Simulation summary

* KAlC2O6 (R-3): PBE magnetization M 0.00 Bohr magnetons per atom
* PuBiTe (I4/mmm): r2SCAN+rVV10 magnetization M 0.00 Bohr magnetons per atom
* Be2BO2N (R3m): PBE magnetization M 0.00 Bohr magnetons per atom
* Fe2MnP2 (I4/mmm): r2SCAN magnetization M 0.75 Bohr magnetons per atom